{"formula": "InBr2", "sg": "Pnna", "xc": "r²SCAN+rVV10", "stiffness matrix element C44 [GPa]": 4.3, "stiffness matrix element C55 [GPa]": 3.4, "stiffness matrix element C66 [GPa]": 8.7}